Simulation summary

RuAl (R-3m) by SCAN => electronic density of states near the Fermi level (within about 0.4 eV) 0.725 states/eV per atom
PbRh10Sn (C2/m) by OFR2 => electronic density of states near the Fermi level (within about 0.4 eV) 1.220 states/eV per atom
In3Ni3Rh3ScY2 (Imm2), (010) plane strained biaxially by +1%, remaining dimensions unchanged by rev-vdW-DF2 => electronic density of states near the Fermi level (within about 0.4 eV) 0.674 states/eV per atom
AuBa3SrZn (Pmm2) by DFT-PBEsol => electronic density of states near the Fermi level (within about 0.4 eV) 1.182 states/eV per atom, highest phonon frequency at q = 0 for the cell used in the calculation 103.2 cm^-1
BaInO3 (Pm-3m) by LDA (VWN) => electronic density of states near the Fermi level (within about 0.4 eV) 0.904 states/eV per atom
Sc2Co (I4/mcm) by HSE12s => electronic density of states near the Fermi level (within about 0.4 eV) 0.846 states/eV per atom
Nb5VMo2 (C2) by DFT-PBEsol => electronic density of states near the Fermi level (within about 0.4 eV) 1.048 states/eV per atom, isotropic shear modulus μ (Hill approximation) 47.59 GPa, Hill-averaged Young's modulus 132.5 GPa, highest phonon frequency at q = 0 for the cell used in the calculation 248.6 cm^-1, E_mix (ref. V3Mo and Nb3Mo, both Immm) 24.30 meV/atom, Poisson's ratio (Voigt–Reuss–Hill average) 0.392
Ga3Si5Zr4 (Cm) by DFT (r2SCAN) => electronic density of states near the Fermi level (within about 0.4 eV) 0.339 states/eV per atom
Zr3GaN (Cmcm) by DFT-PBEsol => electronic density of states near the Fermi level (within about 0.4 eV) 0.604 states/eV per atom, isotropic shear modulus μ (Hill approximation) 92.77 GPa, Hill-averaged Young's modulus 231.4 GPa, Poisson's ratio (Voigt–Reuss–Hill average) 0.247, longitudinal sound speed in the polycrystalline material 6.240 km s⁻¹, aggregate shear-wave velocity VS 3.615 km s⁻¹
Zr2Pt2S2Te5Se (Cm) by DFT-PBEsol => electronic density of states near the Fermi level (within about 0.4 eV) 0.280 states/eV per atom
Nb3Pd8Ti (Immm) by WC => electronic density of states near the Fermi level (within about 0.4 eV) 0.628 states/eV per atom
FePt2Ni2 (C2/m) by DFT-PBEsol => electronic density of states near the Fermi level (within about 0.4 eV) 1.215 states/eV per atom, spin polarization P close to the Fermi level -39.75 %, maximum local spin moment 2.752 μB
AgCu3Nb6 (Amm2) by hybrid DFT (HSE06) => electronic density of states near the Fermi level (within about 0.4 eV) 0.452 states/eV per atom, E_mix (ref. Nb3Cu2 and Nb3Ag2, both I4/mmm) 14.04 meV/atom
OSSn (P21212) by optB86b-vdW => electronic density of states near the Fermi level (within about 0.4 eV) 0.082 states/eV per atom
CrHfN3Zr (C2) by DFT-PBEsol => electronic density of states near the Fermi level (within about 0.4 eV) 0.335 states/eV per atom, spin polarization P close to the Fermi level -11.91 %, highest phonon frequency at q = 0 for the cell used in the calculation 635.7 cm^-1, maximum local spin moment 2.212 μB
TiSi4TaC6 (P3m1) by DFT (r2SCAN) (remark: doubtful: the average over energy may be far from the value at the Fermi level itself, and can even change the other way) => electronic density of states near the Fermi level (within about 0.4 eV) 0.165 states/eV per atom
In3N2PSc6 (C2/m) by r²SCAN+D3(BJ) => electronic density of states near the Fermi level (within about 0.4 eV) 0.397 states/eV per atom, E_mix (ref. Sc2InN and Sc2InP, both R-3m) 31.48 meV/atom
Ba4CuPt2Sb4Zn (Imm2), uniaxial [001] strain of -3% by r²SCAN+D3(BJ)-ATM => electronic density of states near the Fermi level (within about 0.4 eV) 0.229 states/eV per atom, strain-induced change in total energy 8.086 meV/atom, uniaxial tensile stress (negative in compression) -2.937 GPa
Si2Ta2TiZr (I4mm) by optB86b-vdW => electronic density of states near the Fermi level (within about 0.4 eV) 0.572 states/eV per atom
Ag4AlGe2PbSr2 (C2) by r²SCAN+rVV10 => electronic density of states near the Fermi level (within about 0.4 eV) 0.322 states/eV per atom, E_mix (ref. SrAg2PbGe and SrAg2AlGe, both Imm2) -7.228 meV/atom
paramontroseite vanadium dioxide (Pnma), strained +1.8% in shear between [001] and [100] by DFT-PBEsol => electronic density of states near the Fermi level (within about 0.4 eV) 0.512 states/eV per atom, spin polarization P close to the Fermi level 85.83 %, maximum local spin moment 0.840 μB, strain-induced change in total energy 0.518 meV/atom, τ_shear 0.885 GPa
ZrNb5N6 (P-6m2) by DFT (r2SCAN) => electronic density of states near the Fermi level (within about 0.4 eV) 0.238 states/eV per atom
molybdenum disulphide (R-3m) by DFT (LDA) => electronic density of states near the Fermi level (within about 0.4 eV) 0.460 states/eV per atom
S5SeZn6 (C2/m) by DFT (r2SCAN) => electronic density of states near the Fermi level (within about 0.4 eV) 0.195 states/eV per atom